DFT results

Compound & Space group & Theory & Calculated bandgap energy [eV] \\
\hline
cubic GeSiO4 & F-43m, #216 & PBEsol & 4.26 \\